Within PBEsol on rescaled r2SCAN geometries, the N_i-O_i defect pair in Cu [No. 225] (supercell, N_sites = 108) (remark: not checked against measurements; may not be converged with the k-mesh; only an order of magnitude, with no vibrational entropy) is found to have a log10 of the equilibrium association constant K = [XY]/([X][Y]) in dilute solution at 100 °C (pair and free-solute concentrations per host atom) of 2.0 and a log10 of the equilibrium association constant K = [XY]/([X][Y]) in dilute solution at 400 °C (pair and free-solute concentrations per host atom) of 1.8.
The H-H pair (interstitial H) in Al [Fm-3m] (108-site supercell) was studied in RPBE on rescaled r2SCAN geometries (remark: not checked against measurements; takes r2SCAN's k-mesh correction, which is too large for this functional; only an order of magnitude, with no vibrational entropy), where its log10 of the equilibrium association constant K = [XY]/([X][Y]) in dilute solution at 100 °C (pair and free-solute concentrations per host atom) equals 1.0 and its log10 of the equilibrium association constant K = [XY]/([X][Y]) in dilute solution at 400 °C (pair and free-solute concentrations per host atom) equals 0.6.
Within RPBE on rescaled r2SCAN geometries, the C_i-H_i defect pair in intermetallic CuAl2 [No. 140] (θ-phase supercell with 96 lattice sites) (remark: not checked against measurements; only an order of magnitude, with no vibrational entropy) is found to have a log10 of the equilibrium association constant K = [XY]/([X][Y]) in dilute solution at 100 °C (pair and free-solute concentrations per host atom) of 2.2 and a log10 of the equilibrium association constant K = [XY]/([X][Y]) in dilute solution at 400 °C (pair and free-solute concentrations per host atom) of 1.8.
The substitutional-interstitial Ti-C pair (Ti on the Ir site) in Ir [No. 225] (supercell, N_sites = 108) was studied in PBEsol on rescaled r2SCAN geometries (remark: not checked against measurements; the interaction reaches far, so further shells and periodic images may matter; only an order of magnitude, with no vibrational entropy), where its log10 of the equilibrium association constant K = [XY]/([X][Y]) in dilute solution at 100 °C (pair and free-solute concentrations per host atom) equals 5.0 and its log10 of the equilibrium association constant K = [XY]/([X][Y]) in dilute solution at 400 °C (pair and free-solute concentrations per host atom) equals 3.2.